First-principles data

The (110) surface of fluorite-type SrF$_{2}$ (6.1 Å thin film) was studied in PBEsol, where its valence band maximum below the vacuum level equals 6.29 eV. Experimentally, SrF2 (Fm-3m) has an ionisation energy of 10.96 eV (printed as work function, counted from valence band top).
The (100) surface of In2GaNAs2 (Imm2) (5.8 Å film) was studied in PBE+D4, where its valence band maximum below the vacuum level equals 4.86 eV.
Within PBE, the (110) surface of CuNiCo (I4mm) (3.5 Å thin film) is found to have a density of states N(E) averaged over approximately E$_{F}$ ± 0.2 eV of 1.126 states/eV per atom, a near-E$_{F}$ spin polarization of -67.33 % and a largest local magnetic moment (spin contribution) of 1.864 μ_B.
A neutral Se-on-W antisite (next to 4 S and 2 Se) in a sheet of MoW$_{2}$S$_{4}$Se$_{2}$ (periodic cell with 27 atoms) was studied in PBE (remark: doubtful), where its electron affinity equals 5.12 eV.
A neutral Si-on-Sn antisite (next to 1 Ge and 3 Si) in SnGeSi (P3m1) (24-atom cell) was studied in TPSS (remark: doubtful), where its density of states N(E) averaged over approximately E$_{F}$ ± 0.4 eV equals 0.044 states/eV per atom.
Within PBEsol, the (11-20) surface of MgGeN2 (P3m1) (4.8 Å film) is found to have a surface energy per unit area of 1.39 J m⁻².
Within CHGNet 0.3.0 (machine-learned potential), Cu3Ni (Pm-3m) is found to have an average volume per atom of 11.5 Å³/atom.
Te substituting for S (8-fold site) in RbCu4S3 (P4/mmm) (1 in 12) was studied in PBEsol, where its lattice parameter a equals 3.862 angstrom, its length of lattice vector c equals 9.542 angstrom, its mean distance between the dopant and its 8 nearest neighbours equals 2.645 angstrom and its lattice volume change on a per-atom basis equals 2.727 %.